Simulation summary

Formula, Symmetry, Case, Theory, Energy of substitution [eV]
Al2TaTi, C2/m, "zinc at the aluminum position (Zn_Al) (next to 4 Al, 5 Ta and 3 Ti), substituted fraction x = 1/18", LDA, 0.45